Compound, Space group, Case, lab value, Theory, Result
triclinic AgO6PuZn2, No. 1, -, -, r2SCAN+U, per-atom electron population of the occupied Pu(5f) states 4.8; Pu 5f-band center vs. VBM (occupied states) -2.38 eV; per-atom electron population of the occupied O(2p) states 4.8; O 2p-band center vs. VBM (occupied states) -3.35 eV
rhombohedral Ac3BiO14Sn4, No. 166, 119Sn nuclear gamma resonance (NGR) spectrum, -, DFT-r2SCAN, average isomer shift relative to CaSnO3 or SnO2 0.14 mm/s
orthorhombic Ag7Au3In2, No. 65, -, -, DFT-r2SCAN, "CIE L* 94; CIELAB a* -1; CIELAB b* (+ yellow, − blue) 5; CIE 1976 a,b chroma 5"
cubic NbV2, No. 227, -, -, DFT-r2SCAN, reflectance at 450 nm 63 %; reflectance at 550 nm 65 %; reflectance at 633 nm 65 %; reflectance at 650 nm 65 %
orthorhombic AgO3Pd, No. 65, -, -, DFT-HSE06, size of the largest magnetic moment inside any silver atomic sphere 0.39 μ_B; size of the largest magnetic moment inside any oxygen atomic sphere 0.24 μ_B
triclinic Br8CoFe2Tl, No. 1, -, -, r2SCAN+U+rVV10, average Bader volume of Tl 33.9 Å³; average Bader volume of Co 11.7 Å³; average Bader volume of Fe 13.5 Å³; average Bader volume of Br 35.4 Å³
orthorhombic CuEuLuTe3, No. 63, -, -, r2SCAN+rVV10, minimum copper–tellurium bond distance d_min 2.62 angstrom; minimum lutetium–tellurium bond distance d_min 3.00 angstrom; minimum europium–tellurium bond distance d_min 3.28 angstrom
orthorhombic Al5BaIr2, No. 71, -, -, DFT-r2SCAN, density of states at the Fermi energy 0.39 per eV per atom
orthorhombic CHfNb, No. 31, -, -, DFT-r2SCAN, C11 398 GPa; C12 86.3 GPa; C13 153 GPa; C22 290 GPa; C23 206 GPa; C33 316 GPa
Sr3Ag7Ge4, C2/m, -, -, DFT-r2SCAN, average QTAIM charge of Sr 1.39 e; average QTAIM charge of Ag -0.30 e; average QTAIM charge of Ge -0.51 e
Ce, Cmcm, -, "Ce (phase not stated): ordered moment 0.62 μB (for Ce, average atomic moment, neutron diffraction)", DFT-r2SCAN, magnetic moment at the Ce site 0.12 μ_B
MnAmSe3, Cmcm, -, -, DFT-r2SCAN, density of states at the Fermi energy 0.73 per eV per atom
orthorhombic Cu5GaNi2, No. 55, -, -, DFT-r2SCAN, EFG Vzz (Ni) -2.22 ×10²¹ V/m²; quadrupole asymmetry parameter for nickel 0.23; magnitude of the Ni quadrupole coupling constant 8.71 MHz; highest Ni NQR frequency 4.39 MHz; EFG Vzz (Ga) 4.34 ×10²¹ V/m²; quadrupole asymmetry parameter for gallium 0.03
CsKLi4Sb2, Pmm2, -, -, r2SCAN+rVV10, formation enthalpy -0.68 eV per atom
tetragonal F10MnSr4, No. 87, -, -, r2SCAN+U, in-plane (ab) electron effective mass 0.56 m_e; me*[001] 0.55 m_e
tetragonal BaCu2F8, No. 97, -, -, DFT-r2SCAN, minimum copper–fluorine bond distance d_min 1.75 angstrom; minimum barium–fluorine bond distance d_min 2.67 angstrom